Computed values

- MoTaZr2 (P4mm, tetragonal): r2SCAN distance between the nearest tantalum and molybdenum atoms 2.73 Å, distance between the nearest zirconium and molybdenum atoms 2.90 Å, distance between the nearest zirconium and tantalum atoms 3.04 Å
- In5Ni2Ti4 (P2/m, monoclinic): r2SCAN minimum Ni–Ni interatomic distance 2.44 Å, distance between the nearest titanium and nickel atoms 2.50 Å, distance between the nearest nickel and indium atoms 2.72 Å, minimum In–In interatomic distance 2.93 Å
- Pd2YCaSi4 (Amm2, orthorhombic): r2SCAN distance between the nearest palladium and silicon atoms 2.38 Å, minimum Si–Si interatomic distance 2.38 Å, distance between the nearest yttrium and silicon atoms 3.09 Å, distance between the nearest calcium and silicon atoms 3.10 Å
- BaNpO2(PO4)·H2O (P21/c, monoclinic): r2SCAN+U distance between the nearest hydrogen and oxygen atoms 0.97 Å, distance between the nearest phosphorus and oxygen atoms 1.52 Å, distance between the nearest neptunium and oxygen atoms 1.86 Å, distance between the nearest barium and oxygen atoms 2.74 Å